S-for-Si substitution at plane 1, site 1 (4-fold coordinated by Si) in a-Ti0.33Si0.67-on-Si contact sample 2 by HSE06 + SOC -> segregation energy from the bulk -1.82 eV, shift of the electron barrier -0.488 eV
a-Ti0.50Ge0.50/Ge contact sample #3 with Ge-site B in the film (site #5, neighbors 5 × Ti, 3 × Ge) by r2SCAN (VASP, relaxed, force limit: 0.01) -> segregation energy from the bulk 0.44 eV, shift of the electron barrier 0.015 eV, volume added by the dopant -4.61 Å³
As-doped a-Ti0.50Si0.50/Si contact sample 11 (dopant on Si site 3, layer 1, coordination: 6 Ti + 2 Si) by HSE06 + SOC -> segregation energy from the bulk -0.99 eV, shift of the electron barrier -0.016 eV
Ga for Ge in the film (site 1, with 5 Ti and 1 Ge as neighbours) at a contact of amorphous Ti0.50(Si,Ge)0.50 on Si0.5Ge0.5, sample 13 by HSE06 + SOC -> segregation energy from the bulk -0.89 eV, shift of the electron barrier -0.08 eV